DFT results

## Ba2Te3O10 (No. 12)
DFT-r2SCAN results
average Bader volume of Ba: 24.0 Å^3
average Bader volume of Te: 10.5 Å^3
average Bader volume of O: 14.5 Å^3

## ZnBe3O4 (I-42m)
DFT-r2SCAN results
average Bader volume of Zn: 9.2 Å^3
average Bader volume of Be: 1.4 Å^3
average Bader volume of O: 12.5 Å^3

## TiRuRhZn (No. 216)
DFT-r2SCAN results
average Bader volume of Ti: 9.0 Å^3
average Bader volume of Ru: 17.7 Å^3
average Bader volume of Rh: 17.6 Å^3
average Bader volume of Zn: 11.1 Å^3

## Ca4AuN2 (No. 63)
DFT-r2SCAN results
average Bader volume of Ca: 14.4 Å^3
average Bader volume of Au: 39.7 Å^3
average Bader volume of N: 22.2 Å^3

## Ir3In7 (No. 229)
DFT-r2SCAN results
average Bader volume of Ir: 23.5 Å^3
average Bader volume of In: 20.1 Å^3

## NaEuMo2O8 (I-4)
DFT-r2SCAN results
average Bader volume of Na: 8.1 Å^3
average Bader volume of Eu: 14.7 Å^3
average Bader volume of Mo: 9.7 Å^3
average Bader volume of O: 14.2 Å^3

## YMnAl3 (No. 62)
DFT-r2SCAN results
average Bader volume of Y: 17.5 Å^3
average Bader volume of Mn: 24.6 Å^3
average Bader volume of Al: 17.2 Å^3

## Rb2CeSc2Se6 (C2/m)
r2SCAN+rVV10 results
average Bader volume of Rb: 28.9 Å^3
average Bader volume of Ce: 19.2 Å^3
average Bader volume of Sc: 10.9 Å^3
average Bader volume of Se: 37.3 Å^3

## Ta3VMn2 (No. 123)
DFT-r2SCAN results
average Bader volume of Ta: 16.0 Å^3
average Bader volume of V: 12.2 Å^3
average Bader volume of Mn: 13.9 Å^3

## RhCu2 (No. 8)
DFT-r2SCAN results
average Bader volume of Rh: 14.9 Å^3
average Bader volume of Cu: 11.2 Å^3

## K2CaP4O12 (No. 82)
DFT-r2SCAN results
average Bader volume of K: 18.8 Å^3
average Bader volume of Ca: 12.1 Å^3
average Bader volume of P: 2.9 Å^3
average Bader volume of O: 16.1 Å^3

## C13H13BrN2O5 (No. 4)
r2SCAN+rVV10 results
average Bader volume of C: 9.0 Å^3
average Bader volume of H: 5.8 Å^3
average Bader volume of O: 15.3 Å^3
average Bader volume of N: 11.5 Å^3
average Bader volume of Br: 35.5 Å^3

## Sc4GeTeSe2 (No. 10)
DFT-r2SCAN results
average Bader volume of Sc: 11.8 Å^3
average Bader volume of Ge: 31.4 Å^3
average Bader volume of Te: 35.4 Å^3
average Bader volume of Se: 30.6 Å^3

## K3GeSe3 (No. 12)
r2SCAN+rVV10 results
average Bader volume of K: 22.8 Å^3
average Bader volume of Ge: 16.9 Å^3
average Bader volume of Se: 43.4 Å^3

## K3Ra2UO6 (No. 12)
r2SCAN+U results
average Bader volume of K: 21.0 Å^3
average Bader volume of Ra: 28.9 Å^3
average Bader volume of U: 15.8 Å^3
average Bader volume of O: 17.7 Å^3

## Y6RhAl2 (No. 189)
DFT-r2SCAN results
average Bader volume of Y: 20.6 Å^3
average Bader volume of Rh: 37.7 Å^3
average Bader volume of Al: 40.2 Å^3

## Ni5AuGa4 (No. 123)
DFT-r2SCAN results
average Bader volume of Ni: 11.7 Å^3
average Bader volume of Au: 17.6 Å^3
average Bader volume of Ga: 11.7 Å^3

## La2Pt3AgAl4 (No. 115)
DFT-r2SCAN results
average Bader volume of La: 21.6 Å^3
average Bader volume of Pt: 33.0 Å^3
average Bader volume of Ag: 23.3 Å^3
average Bader volume of Al: 8.4 Å^3

## Sr(NH2)2 (I41/amd)
DFT-r2SCAN results
average Bader volume of Sr: 18.3 Å^3
average Bader volume of N: 20.2 Å^3
average Bader volume of H: 5.6 Å^3

## Sr2Pd2Ag (C2/c)
DFT-r2SCAN results
average Bader volume of Sr: 19.9 Å^3
average Bader volume of Pd: 27.2 Å^3
average Bader volume of Ag: 27.5 Å^3

## Cu2MgSiS4 (No. 31)
DFT-r2SCAN results
average Bader volume of Cu: 13.9 Å^3
average Bader volume of Mg: 6.4 Å^3
average Bader volume of Si: 6.0 Å^3
average Bader volume of S: 27.2 Å^3

## YRhIr2B2 (Cmmm)
DFT-r2SCAN results
average Bader volume of Y: 13.7 Å^3
average Bader volume of Rh: 15.8 Å^3
average Bader volume of Ir: 17.8 Å^3
average Bader volume of B: 7.3 Å^3

## CaCoIn6 (P4/mmm)
DFT-r2SCAN results
average Bader volume of Ca: 16.9 Å^3
average Bader volume of Co: 16.1 Å^3
average Bader volume of In: 26.8 Å^3

## Tl3YSb2S6 (No. 12)
r2SCAN+rVV10 results
average Bader volume of Tl: 29.2 Å^3
average Bader volume of Y: 14.7 Å^3
average Bader volume of Sb: 20.1 Å^3
average Bader volume of S: 27.5 Å^3